InBP2 (space group R3m) by DFT (PBEsol) -> energy of formation 0.1 eV per atom
Ti3ZrO8 (space group I-42m, no. 121) by SevenNet-0 (machine-learned potential) -> energy of formation -3.1 eV per atom
AlSc2N3 (space group C2/m, no. 12) by MACE-MPA-0 (machine-learned potential) -> energy of formation -1.6 eV per atom
SnTlCsCl6 (space group F-43m, no. 216) by PET-OMAD-S (machine-learned potential) -> energy of formation -1.3 eV per atom
RbCsSe3 (space group Cmc21, no. 36) by MACE-MPA-0 (machine-learned potential) -> energy of formation -0.8 eV per atom
Zn3S2Se (space group Imm2, no. 44) by DFT-LDA (remark: doubtful: it includes the strain energy of another functional's geometry) -> energy of formation -0.8 eV per atom
MnP-type MoAs (space group Pnma) by DFT (PBEsol) -> energy of formation -0.3 eV per atom
Cu2TiZr (space group Cm, no. 8) by DFT-LDA (remark: doubtful: it includes the strain energy of another functional's geometry) -> energy of formation -0.1 eV per atom
NbTiO4 (space group I-4m2, no. 119) by DFT (PBEsol) -> energy of formation -2.9 eV per atom
fluorite-type lanthanum dihydride by DFT-LDA (remark: doubtful: it includes the strain energy of another functional's geometry) -> energy of formation -0.8 eV per atom [observed: formation enthalpy -49.7 kcal/mol, or -0.718 eV/atom (dissociation pressure)]
Zr3HfCr2N6 (space group P-62m) by DFT (PBEsol) -> energy of formation -1.3 eV per atom
zinc orthostannate (space group Pbam, no. 55) by SevenNet-l3i5 (machine-learned potential) -> energy of formation -1.5 eV per atom